Q: What does PBEsol give for monoclinic calcium manganese nitride CaMnN$_2$ [P2$_1$/c]?
A: The heat of formation is -0.81 eV/atom.